First-principles data

LAK on r²SCAN geometries run on amorphous InGaZnO_x (In/Ga/Zn molar ratio 1/3/6), Ga atom (bonded to 4 O; 3.63 Å from the defect) at an O vacancy holding two H (charge +2; as one H on metal and a hydroxyl; the missing O was bonded to 1 Ga and 3 Zn; nearest metals Ga at 1.8 Å, Zn at 2.1 Å, Zn at 2.3 Å, Zn at 2.8 Å and Zn at 3.3 Å) (remark: such values missed their lab check; a learned potential made the glass; the structure isn't a minimum in HSE06) finished: nuclear quadrupole coupling constant C_Q of ⁷¹Ga = 16.7 MHz
scalar-relativistic ωB97M-V run on isolated neutral Mg–Mn atom pair, ΔE = E_pair − ΣE_atom, lowest electronic state identified (remark: not checked against measurements) finished: E_int at R = 1.6 Å = 7.497 eV, E_int at R = 1.8 Å = 4.498 eV, E_int at R = 2 Å = 2.816 eV, E_int at R = 2.2 Å = 1.845 eV, E_int at R = 2.4 Å = 1.069 eV, E_int at R = 2.6 Å = 0.579 eV
LAK on r²SCAN geometries run on a-InGaZnO4 (low density, 5.24 g/cc), In atom (bonded to 5 O; 3.06 Å from the defect) at an O vacancy (charge 0; the missing O was bonded to 1 In, 1 Ga and 1 Zn; nearest metals Zn at 1.7 Å, In at 1.7 Å, Ga at 2.8 Å, In at 3.1 Å and Ga at 3.3 Å) (remark: such values missed their lab check, which had only other elements; a learned potential made the glass) finished: ¹¹⁵In C_Q = 215 MHz
HSE06 on r²SCAN geometries run on amorphous InGaZnO_x (In/Ga/Zn molar ratio 1/3/2), O atom (bonded to 2 In and 1 Zn; 3.97 Å from the defect) at an O vacancy holding two H (charge +2; as one H on metal and a hydroxyl; the missing O was bonded to 2 In and 1 Ga; nearest metals Ga at 1.9 Å, In at 2.1 Å, In at 2.2 Å, Ga at 3.2 Å and Ga at 3.2 Å) (remark: such values missed their lab check; a learned potential made the glass) finished: ¹⁷O quadrupolar coupling constant C_Q = 6.25 MHz
rev-vdW-DF2 run on adsorbed AlH(CH3)Cl on Al-terminated Al3Ta(110) (remark: this method missed its lab check on binding energies) finished: G_ads (harmonic), 10 Pa, 200 °C = -0.65 eV, G_ads (harmonic), 10 Pa, 300 °C = -0.38 eV, G_ads (harmonic), 10 Pa, 400 °C = -0.11 eV
r²SCAN+rVV10//rev-vdW-DF2 run on formation of Co(TMEDA)Cl* and AlCl3* from Co(TMEDA)Cl2* and AlCl2* over Al/Co-terminated CoAl(110), tmeda: tetramethylethylenediamine (remark: the same calculation in rev-vdW-DF2 missed its lab check; the energy of spin polarization is rev-vdW-DF2's; a lower minimum lies just before the saddle; only an estimate, as no saddle converged; the slab's lower magnetic state isn't used; the top lies below the separated reactants or products) finished: transition-state energy relative to the separately adsorbed reactants = -0.04 eV
r²SCAN-D4/SMD//B3LYP-D4 run on aqueous hydrolysis of the silicon–nitrogen bond by H2O in silicon nitride modeled as the Si(NH2)F2-NHSiH3 cluster, in neat water with 3 additional explicit waters, associative route (remark: this method missed its lab check; the change with temperature is unreliable; probably overstates the barrier, as another protonated group would leave first; another path, with a much lower barrier, may be taken instead; ωB97M-V's Si-N barriers are far below those from measured etch rates) finished: decadic logarithm of the Eyring–Polanyi rate per bond in s⁻¹ at 80 °C in neat water = 5.9, decadic logarithm of the Eyring–Polanyi rate per bond in s⁻¹ at 160 °C in neat water = 6.5
r2SCAN meta-GGA run on a Ge dangling bond (backed by three O) near the interface of GeO2 on Ge(001), 3.7 Å into the amorphous GeO2 from interface 2, total charge 0, reaction: Ge• + H2 → Ge-H + H (remark: one path at one site in one model; only H's modes are counted; not checked against measurements) finished: change in forward barrier height due to zero-point energy, for hydrogen = -0.095 eV, forward-barrier shift from zero-point motion with deuterium = -0.067 eV, ΔZPE‡_rev (H) = -0.011 eV, zero-point energy correction to the reverse barrier for deuterium = -0.008 eV, ZPE correction to the reaction energy (H) = -0.083 eV, ZPE(final state) − ZPE(initial state), D isotope = -0.059 eV
LAK on r²SCAN geometries run on amorphous InGaZnO_x (In/Ga/Zn molar ratio 2/2/1), In atom (bonded to 6 O; 3.73 Å from the defect) at interstitial H (charge -1; as H on metal; nearest metals Ga at 1.7 Å, Zn at 1.7 Å, In at 3.0 Å, Ga at 3.0 Å and In at 3.2 Å) (remark: such values missed their lab check, which had only other elements; a learned potential made the glass; usually not the lowest form at this charge; includes a lasting rearrangement of the glass) finished: ¹¹⁵In C_Q = 192 MHz
PW6B95-D3(BJ)//ωB97X-D3(BJ) run on reactant complex of the gas-phase protolysis Ir(EtCp)(cod) + CH3OH → Ir(CH3O)(cod) + EtCpH, singlet; EtCpH: 1-ethylcyclopentadiene, cod: 1,5-cyclooctadiene (remark: not checked against measurements) finished: relative enthalpy at 298 K (vs. separated reactants) = -26.6 kJ mol⁻¹
r²SCAN + T-matrix and Boltzmann transport run on 4H-SiC (space group P63mc), Li on C's site, 4H polytype, quasi-cubic (k) C site, charge +3, Li relaxed off the site, like an interstitial beside a vacancy, no free-carrier scattering, 1e20 defects/cm³, 300 K, relaxation-time approximation (remark: this method missed its lab check on dopants that give free carriers; the defect's scattering is probably a little low) finished: ν at 50% cumulative κ_L = 2.4 THz, MFP at the 50% point of the phonon thermal conductivity accumulation function = 2700 nm
HSE06 on r²SCAN+rVV10 geometries run on hexagonal WS2 (2H, P63/mmc) with 12.5% V occupancy of the W site (2.3×10²¹ V atoms/cm³), neutral dopants periodically arranged in the layered bulk, cell fixed to the undoped r2SCAN+rVV10 one, spin-orbit interaction omitted (remark: this method missed its lab check) finished: theoretical shift in bandgap energy from the undoped to the doped crystal (host-like band edges) = -0.264 eV